crystal, symmetry, system, functional, result
Ni3GeSi5, P3m1, -, r²SCAN, density 5.35 g/cm³; energy above competing phases 45 meV/atom; cohesive energy 4.87 eV/atom; states at Fermi level 0.27 per eV per atom
scandium cobalt zinc silicide Sc8Co12ZnSi3, "P-3m1, trigonal", (0001) face, r²SCAN, surface energy 1.86 J/m²